Computed values

[GGA-PBE] ordered ZnSn0.5Ge0.5N2 [Pc], -1.5% (010) biaxial strain, out-of-plane dimension fixed: electron band mass = 0.11 m_e
[PET-OMat-S (machine-learned potential)] ordered Cd0.75Zn0.25S0.5Se0.5 [R3m], +3% (11-20) biaxial strain, out-of-plane dimension fixed: elastic strain energy = 16.12 meV atom⁻¹, mean in-plane stress σ_∥ (positive = tensile) = 3.038 GPa